| formula | symmetry | system | theory | surface formation energy [J/m²] |
|---|---|---|---|---|
| (11-21)-oriented Co3N surface | #182 | - | r2SCAN | 1.7 |
| (01-18)-oriented Al4Pr3LaO12 surface | #155 | - | r2SCAN | 1.6 |
| Ba6Bi3O | Cmc21 | (131) surface | r2SCAN+rVV10 | 0.5 |
| Pr12MgNi6 | Im-3 | (111) surface, no spin | r2SCAN | 0.9 |